ordered HfGe₀.₅Si₁.₅ [I4̄m2, #119]
functional: r²SCAN
modulus of elasticity in shear: 92 GPa
Young's modulus of elasticity: 225 GPa

Ni₂Pt [I4/mmm, #139]
functional: r²SCAN
modulus of elasticity in shear: 85 GPa
Young's modulus of elasticity: 227 GPa

K4O(SO4) [P21/m]
functional: r²SCAN+rVV10
modulus of elasticity in shear: 12 GPa
Young's modulus of elasticity: 31 GPa

AlHg₈SbSi₂Te₁₆ [P4̄, #81]
functional: r²SCAN+rVV10
modulus of elasticity in shear: 16 GPa
Young's modulus of elasticity: 40 GPa

In₃Rh [P4₂/mnm, #136]
functional: r²SCAN
modulus of elasticity in shear: 49 GPa
Young's modulus of elasticity: 124 GPa

Au₂Rh₃Zr [P3̄m1, #164]
functional: r²SCAN
modulus of elasticity in shear: 64 GPa
Young's modulus of elasticity: 172 GPa

Ca₅O₁₅Ta₄ [P321, #150]
functional: r²SCAN
modulus of elasticity in shear: 74 GPa
Young's modulus of elasticity: 193 GPa

Hf₆N₁₀ScTi [Cm, #8]
functional: r²SCAN
modulus of elasticity in shear: 142 GPa
Young's modulus of elasticity: 359 GPa

La6MoSb2 [P-62m]
functional: r²SCAN
modulus of elasticity in shear: 21 GPa
Young's modulus of elasticity: 54 GPa

BNZr₄ [C2/m, #12]
functional: r²SCAN
modulus of elasticity in shear: 74 GPa
Young's modulus of elasticity: 189 GPa

Mg₄Mo₃O₁₂Ti [Cm, #8]
functional: r²SCAN
modulus of elasticity in shear: 80 GPa
Young's modulus of elasticity: 207 GPa

NdPt [Pnma, #62]
functional: r²SCAN
modulus of elasticity in shear: 32 GPa
Young's modulus of elasticity: 86 GPa

CaFe2O4-type Al₂MgO₄
functional: r²SCAN
modulus of elasticity in shear: 133 GPa
Young's modulus of elasticity: 331 GPa
lab value: Al2MgO4 (spinel, Fd-3m): shear modulus 110 GPa (298 K), Young's modulus 240 GPa (ceramic, sintered, about 5% porosity)

BaNi₂O₈V₂ [R3̄, #148]
functional: r²SCAN+U
modulus of elasticity in shear: 45 GPa
Young's modulus of elasticity: 113 GPa

FeGe₃KO₈ [P1̄, #2]
functional: r²SCAN+U
modulus of elasticity in shear: 18 GPa
Young's modulus of elasticity: 47 GPa

Ni8GaAl [P4/mmm]
functional: r²SCAN
modulus of elasticity in shear: 98 GPa
Young's modulus of elasticity: 254 GPa

IrOsVZn [R3̄m, #166]
functional: r²SCAN
modulus of elasticity in shear: 132 GPa
Young's modulus of elasticity: 343 GPa

Bi₂La₃Pd₁₅ [P6₃/mmc, #194]
functional: r²SCAN
modulus of elasticity in shear: 40 GPa
Young's modulus of elasticity: 108 GPa

AsGa₂O₈V [Amm2, #38]
functional: r²SCAN
modulus of elasticity in shear: 62 GPa
Young's modulus of elasticity: 156 GPa

CdNaO₁₂P₃Tl₂ [C2/c, #15]
functional: r²SCAN+rVV10
modulus of elasticity in shear: 31 GPa
Young's modulus of elasticity: 83 GPa

CsN₂₁O₆Ti₂₄ [C2/m, #12]
functional: r²SCAN
modulus of elasticity in shear: 60 GPa
Young's modulus of elasticity: 157 GPa

Mg₄MnN₆Ta [C2, #5]
functional: r²SCAN
modulus of elasticity in shear: 130 GPa
Young's modulus of elasticity: 317 GPa

ordered Hg₀.₅Zn₀.₅Te [I4̄2d, #122]
functional: r²SCAN+rVV10
modulus of elasticity in shear: 19 GPa
Young's modulus of elasticity: 49 GPa

Re₄SiTi [Cmmm, #65]
functional: r²SCAN
modulus of elasticity in shear: 166 GPa
Young's modulus of elasticity: 423 GPa

ClGeSc [P4/nmm, #129]
functional: r²SCAN+rVV10
modulus of elasticity in shear: 44 GPa
Young's modulus of elasticity: 108 GPa

Bi₄LiS₇ [P3̄m1, #164]
functional: r²SCAN+rVV10
modulus of elasticity in shear: 16.7 GPa
Young's modulus of elasticity: 43.3 GPa

GaPtSe [P2₁3, #198]
functional: r²SCAN+rVV10
modulus of elasticity in shear: 14 GPa
Young's modulus of elasticity: 39 GPa

F₂OSn [Pnma, #62]
functional: r²SCAN+rVV10
modulus of elasticity in shear: 22 GPa
Young's modulus of elasticity: 54 GPa

ordered Cs₁.₅K₀.₅LiPO₄ [P2₁/m, #11]
functional: r²SCAN
modulus of elasticity in shear: 14 GPa
Young's modulus of elasticity: 36 GPa

LaS₄Y₂ [Cmcm, #63]
functional: r²SCAN
modulus of elasticity in shear: 39 GPa
Young's modulus of elasticity: 100 GPa

Cu₄Sn₄Zr₃ [I4̄2m, #121]
functional: r²SCAN
modulus of elasticity in shear: 56 GPa
Young's modulus of elasticity: 141 GPa

S₃SbSc [Pnma, #62]
functional: r²SCAN
modulus of elasticity in shear: 21 GPa
Young's modulus of elasticity: 51 GPa